Crystal  System  Method  Remark  Segregation energy referenced to the identical defect in bulk Al$_3$Sc (negative values favor segregation) [eV]
diffusion of the pair of substitutional Cu and a vacancy on Al sites along the Σ5 (210)[001] symmetric tilt grain boundary in L12 Al3Sc  -  r²SCAN  not checked against measurements  -1.51
diffusion of the interstitial C along the coincidence interface of Al3Sc(111) with Si-terminated 3C-SiC(111)  matched at 4:13 surface cells, rotated by 13.9°, SiC strained by 4.1% and 4.1%  RPBE  the same calculation in r2SCAN missed its lab check; an idealized interface  -0.60
diffusion of the pair of substitutional Ti and a vacancy on Al sites along the coincidence interface of Al3Sc(111) with Ta-terminated WC-type TaN(0001)  matched at 1:4 surface cells, rotated by 0°, TaN strained by -1.6% and -1.6%  PBEsol  the same calculation in r2SCAN missed its lab check; an idealized interface; not relaxed in its magnetic state  0.12